DFT (PBEsol) predicts that OsRu<sub>3</sub>P<sub>8</sub> [C2/m] has a bulk modulus K of 213 GPa.